Simulation summary

We ran r2SCAN on HSE06 geometries on the tungsten-hydrogen pair (W(Hf)–H(i)) in ordered Hf0.5Zr0.5O2 (Pc, monoclinic) (polar orthorhombic phase, Hf and Zr in alternate (001) planes, charge 0, spin 1/2, about C1 symmetry, nucleus: Hf with 7 O at 2.04 to 2.28 Å, 3.82 Å from the atom with the most spin) (remark: hardly checked against measurements for such a metal; the isotropic part lacks core polarization) and found that its isotropic hyperfine coupling constant of ¹⁷⁷Hf is 6.71 MHz and its axial part (A∥ − A_iso)/2 of the ¹⁷⁷Hf hyperfine tensor is 0.46 MHz.

When Tc on Hf's site in monoclinic HfO2 (P21/c) (charge -1, spin 1, about C1 symmetry, nucleus: Hf with 7 O at 2.04 to 2.24 Å, 3.33 Å from the atom with the most spin) is calculated with r2SCAN on HSE06 geometries (remark: hardly checked against measurements for such a metal; the isotropic part lacks core polarization), the isotropic hyperfine coupling constant of ¹⁷⁷Hf is 6.26 MHz and the axial part (A∥ − A_iso)/2 of the ¹⁷⁷Hf hyperfine tensor is 0.32 MHz.